bare GaN (10-10) substrate, reacted Pt(MeCp)Me3 (split into C8H13Pt (on Ga and N) and CH3 (on Ga)), surface coverage 1.01 nm⁻² by r²SCAN on r²SCAN+rVV10 geometries (remark: other products may be lower) → vacuum level (VL) shift due to the adsorbate, referenced to the adsorbate-free surface -1.01 eV